Computed values

Task: estimate the r2SCAN meta-GGA result for monoclinic W$_{6}$Sc$_{2}$CsSi$_{6}$N$_{18}$ (space group C2/m, No. 12) (remark: with most of the surface rearranged).
Answer: Wulff-shape surface energy Σγ_hkl A$_{hkl}$/ΣA_hkl 0.29 J/m², area fraction of the dominant facet family in the Wulff shape 91 %, elongation ratio of the Wulff shape 1 and sphericity Ψ of the equilibrium particle shape 0.31

Task: estimate the r2SCAN meta-GGA result for trigonal sodium tellurate(IV) (space group P-3, No. 147) (no spin).
Answer: mass density 4.05 g/cm³ and cohesion energy 3.74 eV per atom

Task: estimate the r²SCAN+rVV10 result for monoclinic CdYAsSe (space group C2/m, No. 12).
Answer: average volume per atom 26.4 Å³/atom

Task: estimate the r2SCAN meta-GGA result for orthorhombic In$_{5}$CuNi$_{35}$Ta$_{5}$Te$_{4}$ (space group Amm2, No. 38).
Answer: formation energy -0.19 eV per atom

Task: estimate the r2SCAN meta-GGA result for monoclinic V$_{2}$NbS$_{4}$ (space group P2$_{1}$/m, No. 11).
Answer: mass density 4.07 g/cm³, decomposition energy ΔE$_{d}$ (compound minus competing phases) 80 meV/atom, cohesion energy 5.22 eV per atom and Fermi-level density of states 0.29 per eV per atom

Q: What does r²SCAN+rVV10 give for orthorhombic Sn$_{9}$AgIrK$_{4}$ (space group Fmm2, No. 42)?
A: The average volume per atom is 34.6 Å³/atom.

Task: estimate the r2SCAN meta-GGA result for Nb4C5 (space group Pm) (no spin).
Answer: average volume per atom 11.3 Å³/atom

Task: estimate the r2SCAN meta-GGA result for the (001) surface of Mg2Ir (space group I4/mmm).
Answer: WF 3.15 eV

Q: What does r2SCAN meta-GGA give for rhombohedral Al$_{4}$Ag (space group R-3m, No. 166)?
A: The mass density is 4.43 g/cm³, the decomposition energy ΔE$_{d}$ (compound minus competing phases) is 10 meV/atom, the cohesion energy is 3.45 eV per atom and the Fermi-level density of states is 0.29 per eV per atom.

Q: What does r²SCAN+rVV10 give for cubic Ba$_{2}$Rb$_{2}$Te$_{3}$ (space group I2$_{1}$3, No. 199)?
A: The average volume per atom is 41.3 Å³/atom.

Task: estimate the r²SCAN+U result for orthorhombic Ni$_{2}$Ce$_{7}$O$_{16}$ (space group Cmmm, No. 65).
Answer: calculated band gap 1.04 eV

Q: What does r²SCAN+rVV10 give for monoclinic HfTl$_{2}$O$_{3}$ (space group P2$_{1}$, No. 4)?
A: The calculated band gap is 2.42 eV.